DFT results

We ran GGA-PBEsol on Zn diffusion along the Σ17 (410)[001] symmetric tilt grain boundary in fcc Cu (remark: the same calculation in r2SCAN missed its lab check) and found that its E(substitutional Zn) − E(most stable Zn state there) is 0.00 eV, its substitutional zinc–copper vacancy pair energy relative to the most stable zinc state there is 0.45 eV and its energy of the Zn interstitial/interstitialcy relative to the lowest-energy Zn configuration there is 0.34 eV.